Computed values

When gaseous Ir(Me-amd)(CO)2 (name: dicarbonyl(N,N'-dimethylacetamidinato)iridium) is calculated with ωB97X-D3(BJ), the q_Hirshfeld(Ir) is 0.06 e, the Hirshfeld charge on the N,N'-dimethylacetamidinato ligand is -0.01 e and the net Hirshfeld charge of each carbonyl (CO) ligand is -0.03 e. When gaseous IrOBr2⁺ (singlet, cation of: dibromooxoiridium) is calculated with ωB97X-D3(BJ), the q_Hirshfeld(Ir) is 0.58 e, the q_Hirshfeld(O) is 0.01 e and the q_Hirshfeld per Br atom is 0.21 e. We ran ωB97X-D3(BJ) on gaseous Ir(NH2)⁺ (quartet, cation of: amidoiridium) and found that its q_Hirshfeld(Ir) is 0.76 e, its q_Hirshfeld(NH2 ligand) is 0.24 e, its Hirshfeld spin population ρ_spin(Ir) is 2.46 and its Hirshfeld Nα − Nβ for the amido ligand is 0.54. When gaseous Ir(acac)(cod)⁺ (doublet, cation of: (acetylacetonato)(1,5-cyclooctadiene)iridium) is calculated with ωB97X-D3(BJ), the q_Hirshfeld(Ir) is 0.47 e, the net Hirshfeld charge on the acetylacetonato ligand is 0.08 e, the Hirshfeld charge on the 1,5-cyclooctadiene ligand is 0.45 e, the Hirshfeld spin population ρ_spin(Ir) is 0.91, the Hirshfeld spin population on the acetylacetonato ligand is 0.04 and the Hirshfeld spin population on the 1,5-cyclooctadiene ligand is 0.04.